First-principles data

hybrid DFT (HSE06) run on TiBaP₂ (R3̄m) finished: elastic stiffness coefficient c33 = 157.7 GPa, elastic stiffness coefficient c44 = 60.21 GPa, Poisson's ratio (Voigt–Reuss–Hill average) = 0.262, longitudinal sound speed in the polycrystalline material = 5.402 km s⁻¹, isotropic aggregate VS = 3.067 km s⁻¹, elastic Debye temperature θD = 359.7 K
r2SCAN+rVV10 run on TiSTe (P6₃mc) finished: elastic stiffness coefficient c33 = 39.07 GPa, elastic stiffness coefficient c44 = 9.98 GPa, Poisson's ratio (Voigt–Reuss–Hill average) = 0.242
DFT-PBEsol run on RuTi₂Ta₂ (I4/mmm) finished: elastic stiffness coefficient c33 = 224.3 GPa, elastic stiffness coefficient c44 = 99.62 GPa, Drude ħω_p (rms average over x, y and z) = 5.106 eV, Drude ħω_p (ab-plane component) = 5.914 eV, ωp ∥ c = 2.872 eV, directionally averaged resistivity–mean free path product = 7.255 10⁻¹⁶ Ω m²
DFT (LDA) run on Mg₄P₂O (I4/mmm) finished: elastic stiffness coefficient c33 = 171.7 GPa, elastic stiffness coefficient c44 = 56.13 GPa, Poisson's ratio (Voigt–Reuss–Hill average) = 0.234, longitudinal sound speed in the polycrystalline material = 7.878 km s⁻¹, isotropic aggregate VS = 4.643 km s⁻¹, elastic Debye temperature θD = 621.7 K
DFT-PBEsol run on Sc3ZnAl2 (P4/mmm) finished: elastic stiffness coefficient c33 = 98.80 GPa, elastic stiffness coefficient c44 = 89.85 GPa, Drude ħω_p (rms average over x, y and z) = 3.268 eV, Drude ħω_p (ab-plane component) = 3.516 eV, ωp ∥ c = 2.707 eV, directionally averaged resistivity–mean free path product = 18.71 10⁻¹⁶ Ω m²
DFT-PBEsol run on Hf3Co2In3 (P-62m) finished: elastic stiffness coefficient c33 = 187.8 GPa, elastic stiffness coefficient c44 = 81.27 GPa, Poisson's ratio (Voigt–Reuss–Hill average) = 0.287, longitudinal sound speed in the polycrystalline material = 4.408 km s⁻¹, isotropic aggregate VS = 2.408 km s⁻¹, elastic Debye temperature θD = 305.3 K
DFT-PBEsol run on BeSiSb₂ (I4̄2d) finished: elastic stiffness coefficient c33 = 103.6 GPa, elastic stiffness coefficient c44 = 50.44 GPa, Poisson's ratio (Voigt–Reuss–Hill average) = 0.227, longitudinal sound speed in the polycrystalline material = 4.934 km s⁻¹, isotropic aggregate VS = 2.932 km s⁻¹, elastic Debye temperature θD = 334.5 K
DFT-PBEsol run on Nb₂TaZrN₄ (P3m1) finished: elastic stiffness coefficient c33 = 651.7 GPa, elastic stiffness coefficient c44 = 181.7 GPa, Poisson's ratio (Voigt–Reuss–Hill average) = 0.244, longitudinal sound speed in the polycrystalline material = 7.717 km s⁻¹, isotropic aggregate VS = 4.491 km s⁻¹, elastic Debye temperature θD = 672.7 K